Computed values

r²SCAN on HSE06 geometries gives Si on Al's site next to a vacancy of N in wurtzite AlN (space group P63mc) (charge -1, spin 1/2, about Cs symmetry, nucleus: Al with 4 N at 1.89 to 1.91 Å, 3.33 Å from the atom with the most spin, mean of 2 alike) a quadrupole coupling eQVzz/h of ²⁷Al of -2.33 MHz and a net spin on the atom (in its Voronoi cell) of 0.006 electrons.

rev-vdW-DF2 predicts that a lone Mn adatom on the H-terminated diamond(111) surface, one H per top-layer C atom (remark: the same calculation in r2SCAN+rVV10 missed its lab check on barriers) has a hopping diffusion barrier in the easiest direction of 0.000 eV.

r²SCAN ΔSCF predicts that a pair made of a Cd-for-Ga substitution and a N monovacancy in GaN (charge 0, atom: Ga with 3 N at 1.93 to 1.94 Å, 2.0 Å from the defect) (remark: such values missed their lab check, which had only other elements) has a core-level Ga 2p binding-energy shift (relative to the perfect crystal) of 0.31 eV, an initial-state part of the Ga 2p shift (relative to the perfect crystal) of 0.67 eV and a final-state (screening) part of the Ga 2p shift (relative to the perfect crystal) of -0.36 eV.

LAK on r²SCAN geometries gives an O atom (bonded to 1 In, 1 Ga and 2 Zn; 3.69 Å from the defect) at an O vacancy holding two H (charge 0; as two H on metals; the missing O was bonded to 2 In and 2 Zn; nearest metals In at 2.0 Å, Zn at 2.1 Å, Zn at 2.2 Å, In at 2.9 Å and Ga at 3.1 Å) in a-InGaZnO (In:Ga:Zn = 1:1:4) (remark: such values missed their lab check; a learned potential made the glass) a quadrupole coupling C_Q of ¹⁷O of 2.87 MHz.

r2SCAN predicts that Zn2SnO4 (P4122) containing 7.7×10²⁰ cm⁻³ substitutional W on Sn sites (6.25% site fraction) (without spin-orbit coupling, periodic arrangement of neutral dopant atoms, undoped bulk r2SCAN cell dimensions) (remark: the same calculation in HSE06 missed its lab check; the band is ill-defined, so it's taken as rigid; dopant states pin the Fermi level, so the carrier count is an estimate) has a Fermi level above the valence band edge of 2.977 eV and a rise of the absorption edge of 0.963 eV.

r²SCAN on HSE06 geometries gives a pair made of a C-for-O substitution and an interstitial Cu atom in quartz (SiO2) (space group P3_221, trigonal) (charge +2, spin 1/2, about C1 symmetry, nucleus: O with 2 Si at 1.58 to 1.64 Å, 2.81 Å from the atom with the most spin) (remark: may be spin-contaminated) a quadrupole coupling eQVzz/h of ¹⁷O of -4.96 MHz and a net spin on the atom (in its Voronoi cell) of 0.040 electrons.

r2SCAN predicts that cleavage through a sheet of Si on Ge sites in the (100) plane of Ge (space group Fd-3m) (1.55 Si per nm² or 1 per 4 primitive cells of the plane, neutral cell, cut between atomic planes 1.42 Å apart, with Si in the crystal before cleaving) has a Bader charge of Si of 0.32 e, a shortest Si-Ge distance of 2.418 Å and an expansion normal to the sheet of -0.08 Å.

HISS gives zinc on the silicon site near the interface of a-SiO2 on a-InGaZnO4 (within a-SiO2, 5.7 Å beyond interface 2, first shell of 4 O) (remark: one site in one model; a metastable level in HSE06; involves a charge at which the stack's own anions bond to each other; the same calculation in HSE06 missed its lab check) a transition level above valence band of amorphous InGaZnO4 (0/-1) of 2.69 eV.

HSE06 gives C on Si's site with added H near the interface of SiO2 on Si(001) (model 3) (3.6 Å into the Si from interface 1) (remark: one site in one model; not checked against measurements) a binding energy (positive if bound) relative to a free H atom (charge 0 before and after) of 2.10 eV, a binding energy (positive if bound) relative to a free H atom (Fermi level at the VBM of Si) of 2.10 eV, a binding energy (positive if bound) relative to a free H atom (Fermi level at mid-gap of Si) of 2.10 eV and a binding energy (positive if bound) relative to a free H atom (Fermi level at the CBM of Si) of 2.38 eV.

r2SCAN predicts that a free-standing wire, 0.58 nm across and running along [10-10], of TaSi2 (space group P6_222, hexagonal) (15 atoms per unit cell, composition Ta5Si10) (remark: partly reconstructed from the ideal cut) has a mean change in bond length on relaxing from the ideal cut of 6.1 % and a largest distance between nuclei across the wire of 5.2 Å.

r²SCAN with HSE06 band edges predicts that an interstitial K atom in argutite (GeO2) (best-case growth conditions for incorporation, μ_K = -2.24 eV with the elemental standard state as zero) (remark: a lower state may be missing; not checked against measurements) has a formation energy with Fermi level at valence band top (charge +1) of 6.75 eV and a formation energy with Fermi level in mid gap of 8.63 eV.

rev-vdW-DF2 gives MoBr4* → MoBr3* + Br* on Mo(110) precovered with 3.6 C2H5/nm² (periodic surface cell of 1.12 square nanometres) (remark: this method missed its lab check on clean surfaces' barriers; the saddle has no imaginary mode on a rigid slab; an earlier saddle may be higher; further bonds break past the saddle) an energy of the transition state relative to the gas-phase reactant of -4.64 eV.

r2SCAN gives a Zn atom (bonded to 5 O; 3.58 Å from the defect) at an O vacancy holding one H (charge -1; as H on metal; the missing O was bonded to 1 In, 1 Ga and 1 Zn; nearest metals Ga at 1.8 Å, Zn at 2.5 Å, In at 2.6 Å, Zn at 3.0 Å and In at 3.5 Å) in a-InGaZnO (In:Ga:Zn = 4:2:3) (remark: not checked against measurements; a learned potential made the glass; it may ionize in a larger cell; metals trap two of the electrons, and in HSE06 such forms are almost never as stable as charge +1; without the cell's charged background, about 0.2 eV higher per unit of positive charge; with the core hole its sign may differ) an initial-state Zn 1s binding-energy shift (relative to its element's mean in the defect-free film) of 0.06 eV and an initial-state Zn 1s binding-energy shift (relative to the same atom without the defect) of 0.06 eV.

rev-vdW-DF2 gives the reaction H2O* + Br* → HBr* + OH* on Si-terminated Mo5Si3(110) (remark: this method missed its lab check; the path's real top is probably higher; only an estimate, as no saddle converged) an activation barrier from the separately adsorbed reactants of 0.99 eV.

LAK on r²SCAN geometries predicts that GaSb (F-43m) with Ge on 1.56% of the Ga sites (2.7×10²⁰ cm⁻³) (periodic array of neutral dopants, at the undoped r2SCAN+rVV10 lattice, no spin-orbit coupling) (remark: not checked against measurements) has a shift of the valence band edge on doping (aligned at the host's cores) of -0.020 eV, a spectral weight kept by the valence band edge of 100 % and a share of the valence band edge on Ge of 0.2 %.

LAK on r²SCAN geometries gives an O atom (bonded to 3 In; to 2 In and 1 Zn without the defect; 3.13 Å from the defect) at interstitial H (charge -1; as H on metal; nearest metals Zn at 1.7 Å, In at 2.2 Å, In at 2.4 Å, Zn at 3.1 Å and In at 3.1 Å) in amorphous indium-zinc oxide (5:1 In:Zn) (remark: such values missed their lab check; a learned potential made the glass; usually not the lowest form at this charge; includes a lasting rearrangement of the glass) a quadrupole coupling C_Q of ¹⁷O of 3.34 MHz.